Calculated properties

Task: estimate the r²SCAN+rVV10 result for the LiNa₃O₆Si₂(100) surface (#4).
Answer: specific surface energy 1.08 J/m²

Q: What does r2SCAN give for the AlOs₂Zr(110) surface (#225)?
A: The specific surface energy is 2.37 J/m².